We ran MGGAC on neutral Sn on the Au site (Sn_Au) (site 3 of 3) in Au6Pd7Sn3 in No. 123 (32-atom cell) and found that its N(E) within ~0.4 eV of E_F is 0.331 states/eV per atom.
When the (010) surface of AlAsInP in No. 8 (10.2 Å film) is calculated with PET-OMAD-S (machine-learned potential), the surface formation energy is 0.72 J/m^2.
When MoNbSiV in No. 40 is calculated with GGA-PBEsol, the longitudinal wave speed c_L in a polycrystal is 7.031 km s⁻¹, the v_t (polycrystal) is 3.926 km s⁻¹ and the Debye temperature from elastic constants is 535.3 K.
We ran HSE on the (11-20) surface of MgBeZnTe3 in P3m1 (4.2 Å film) and found that its calculated bandgap is 3.02 eV.